Computed values

Q: What does hybrid DFT (HSE06) give for Ga on Hf's site next to Ti on Hf's site in HfZrO4 (Pc) (an ordered alloy, in its lowest form at each charge) (remark: the pair may not be bound; the supercell may bias an open shell's anisotropy; not checked against measurements)?
A: The formation energy change ΔE_form at the VBM for defect charge -2 and a -1.5% hydrostatic change in cell volume is -2 meV, the formation energy change ΔE_form at the VBM for defect charge -2 and a +1.5% hydrostatic change in cell volume is -19 meV, the ΔE_form (-2% biaxial strain, (001) plane, q = -2, E_F at VBM) is -134 meV, the ΔE_form (+2% biaxial strain, (001) plane, q = -2, E_F at VBM) is -114 meV, the ΔE_f (q = -2, E_F = E_VBM) at -1% strain under uniaxial stress along [100] is -22 meV and the ΔE_f (q = -2, E_F = E_VBM) at +1% strain under uniaxial stress along [100] is -4 meV.